Simulation summary

## gaseous W(CO)5(thf), thf: tetrahydrofuran
PBE0-D3(BJ) results
minimum W-C distance from the central atom to a ligand: 1.960 Å
longest W–C coordination distance at the W center: 2.036 Å
r(W-O) between the central atom and the ligand: 2.266 Å
intrinsic atomic orbital charge on the central W: 0.26 e
net atomic charge of the central tungsten atom by Bader partitioning: 1.57 e

## gaseous [WMe5]2
PBE0-D3(BJ) results
minimum W-C distance from the central atom to a ligand: 2.120 Å
longest W–C coordination distance at the W center: 2.575 Å
intrinsic atomic orbital charge on the central W: 1.32 e
net atomic charge of the central tungsten atom by Bader partitioning: 1.91 e
d(M···M), M = central atom: 2.694 Å

## gaseous W(CO)5(NMe3)
PBE0-D3(BJ) results
minimum W-C distance from the central atom to a ligand: 1.970 Å
longest W–C coordination distance at the W center: 2.034 Å
r(W-N) between the central atom and the ligand: 2.379 Å
intrinsic atomic orbital charge on the central W: 0.24 e
net atomic charge of the central tungsten atom by Bader partitioning: 1.55 e

## gaseous WCp2⁻, doublet, anion of: bis(cyclopentadienyl)tungsten
ωB97X-D3(BJ) results
shortest center-to-ligand W-C distance: 2.246 Å
longest W(center)–C(ligand) distance: 2.361 Å
Cg–W–Cg angle (Cg = Cp ring centroid): 177 deg

## gaseous W(C2H4)(CO)5⁻, doublet, anion of: pentacarbonyl(ethylene)tungsten
ωB97X-D3(BJ) results
remark: the ion is at best metastable
shortest center-to-ligand W-C distance: 2.016 Å
longest W(center)–C(ligand) distance: 2.317 Å
smallest ∠(C–W–C): 67 deg
largest ∠C–W–C: 172 deg
smallest C-W-C2H4 angle: 86 degrees
largest C-W-C2H4 angle: 177 degrees

## gaseous W(CO)5, name: pentacarbonyltungsten
ωB97X-D3(BJ) results
shortest center-to-ligand W-C distance: 1.943 Å
longest W(center)–C(ligand) distance: 2.059 Å
smallest ∠(C–W–C): 89 deg
largest ∠C–W–C: 178 deg